With r2SCAN+rVV10, we obtain for cubic AlTcLu2 (space group Fm-3m) an enthalpy of formation of -0.3 eV per atom.
With r2SCAN+rVV10, we obtain for hexagonal Mo3K2As3 (space group P-6m2) an enthalpy of formation of -0.4 eV per atom.
With r2SCAN+rVV10, we obtain for orthorhombic RbHSe (rubidium hydrogen selenide) (space group Pmc2_1) an enthalpy of formation of -0.8 eV per atom.
Calculations on orthorhombic Nb2CaBaO6 (space group Imm2) with r²SCAN yield an enthalpy of formation of -3.0 eV per atom.
With r²SCAN, we obtain for tetragonal Ga7AgAc2 (space group P-4m2) an enthalpy of formation of -0.5 eV per atom.
Calculations on hexagonal Pd2SrGe (space group P6_3/mmc) with r²SCAN yield an enthalpy of formation of -0.7 eV per atom.
With r2SCAN+rVV10, we obtain for trigonal CdZnO4H4 (space group P-3m1) an enthalpy of formation of -1.2 eV per atom.
Calculations on orthorhombic Ga4NiLu (space group Cmcm) with r²SCAN yield an enthalpy of formation of -0.5 eV per atom.
With r²SCAN, we obtain for MgCd (space group Pm-3m) an enthalpy of formation of -0.1 eV per atom. Experiment gives MgCd (B19, Pmma) a formation enthalpy of -16.3 kJ/mol.
Calculations on tetragonal Ti2Nd2O5Se2 (space group I4/mmm) with r²SCAN yield an enthalpy of formation of -3.1 eV per atom.
With r2SCAN+rVV10, we obtain for cubic ThLa3 (space group Pm-3m) an enthalpy of formation of 0.1 eV per atom.
Calculations on tetragonal Pb2HgCa (space group P4/mmm) with r²SCAN yield an enthalpy of formation of -0.4 eV per atom.